* silver molybdenum sulfide (AgMo6S8) in R-3, neutral S vacancy defect, S-rich chemical potential, lattice site 6c, frac. coords. [0, 0, 0.22]: r²SCAN (remark: ends as Ag on S's site beside a vacancy of Ag) formation energy before relaxation 3.63 eV, change in net magnetic moment 0.0 μ_B
* iridium sulfide (Ir2S3) in Pbcn, neutral Ir vacancy defect, at the Ir-rich extreme: r²SCAN formation energy before relaxation 3.22 eV
* FeCo7 in Fm-3m, neutral Co vacancy, site 24d at 0 0.25 0.25, Co-rich: r²SCAN formation energy before relaxation 1.88 eV, change in net magnetic moment -1.4 μ_B
* AlSiCN in P3m1, neutral Si vacancy defect, at the Si-rich extreme: r²SCAN formation energy before relaxation 9.34 eV, change in net magnetic moment 0.0 μ_B
* barium magnesium fluoride (Ba2Mg3F10) in C2/m, neutral F vacancy defect, F-rich chemical potentials, position 4i, (x, y, z) = (0.26, 0, 0.72): r²SCAN formation energy before relaxation 6.92 eV, change in net magnetic moment 1 μ_B
* barium aluminum germanide (BaAlGe) in P-6m2, neutral Ge vacancy defect, at the Ge-rich extreme: r²SCAN (remark: ends as Al on Ge's site beside a vacancy of Al) formation energy before relaxation 2.73 eV
* Ba3N in P63/mcm, neutral N vacancy, N-rich: r2SCAN+rVV10 formation energy before relaxation 2.90 eV
* orthorhombic LaScO3 in Pnma, neutral La vacancy defect, at the La-rich extreme: r²SCAN formation energy before relaxation 15.12 eV, change in net magnetic moment 1 μ_B
* CuAu-ordered CuInS2 in P-4m2, neutral In vacancy defect, at the In-rich extreme: r²SCAN formation energy before relaxation 3.63 eV
* r-BS in R-3m, neutral S vacancy defect, at the S-rich extreme: r2SCAN+rVV10 formation energy before relaxation 4.73 eV, change in net magnetic moment 0.0 μ_B
* calcium ruthenium arsenide (CaRu2As2) in I4/mmm, neutral Ca vacancy defect, at the Ca-rich extreme: r²SCAN formation energy before relaxation 3.14 eV, change in net magnetic moment 0.0 μ_B
* Mo2C in P-31m, neutral Mo vacancy, Mo-rich: r²SCAN formation energy before relaxation 2.71 eV, change in net magnetic moment 0.0 μ_B